r2SCAN+rVV10 gives monoclinic C5H9LiO2 (P21/c) a center-to-center distance between adjacent layers in the bulk of 14.08 Å and a minimum interlayer atom–atom distance of 2.37 Å.